## Mn(SCN)2·4H2O (P21/c, no. 14)
r2SCAN+rVV10 results
magnetic moment: 0.00 Bohr magnetons per atom

## CuZn2(PO4)2 (P-1, no. 2)
r²SCAN results
magnetic moment: 0.00 Bohr magnetons per atom

## Cr5Rh6Cu (Immm, no. 71)
r²SCAN results
magnetic moment: 0.00 Bohr magnetons per atom

## Fe2Co4Ge2C (I4/mmm, no. 139)
r²SCAN results
magnetic moment: 0.00 Bohr magnetons per atom

## Hg2PdNpO6 (C2/m, no. 12)
r²SCAN results
magnetic moment: 0.00 Bohr magnetons per atom

## HfMn4Pt15 (P4/mmm, no. 123)
r²SCAN results
magnetic moment: 0.93 Bohr magnetons per atom

## Y5V2O12 (C2/m, no. 12)
r2SCAN+U results
magnetic moment: 0.00 Bohr magnetons per atom

## MoNiAs (Pnma, no. 62)
r²SCAN results
magnetic moment: 0.28 Bohr magnetons per atom

## Pb4Eu3BiO14 (R-3m, no. 166)
r²SCAN results
magnetic moment: 0.82 Bohr magnetons per atom

## Cs3Np3ZrS8 (R-3m, no. 166)
r2SCAN+rVV10 results
magnetic moment: 0.80 Bohr magnetons per atom

## Ba3InTi2O9 (P-3m1)
r²SCAN results
magnetic moment: 0.07 Bohr magnetons per atom

## La2NiCoO6 (R-3, no. 148)
r2SCAN+U results
magnetic moment: 0.30 Bohr magnetons per atom

## RbLi4Cu3Cl12 (Im-3, no. 204)
r²SCAN results
magnetic moment: 0.10 Bohr magnetons per atom

## MoFe4Cu (F-43m, no. 216)
r²SCAN results
magnetic moment: 1.20 Bohr magnetons per atom

## Nb3Ni3C (Fd-3m, no. 227)
r²SCAN results
magnetic moment: 0.18 Bohr magnetons per atom

## SrBiMn2O6 (Cm, no. 8)
r2SCAN+U results
magnetic moment: 0.70 Bohr magnetons per atom